Simulation summary

We ran N12-SX on Cs3Na3As2 (R-3m) (remark: doubtful) and found that its orientationally averaged effective hole mass (harmonic average) is 1.628 m_0.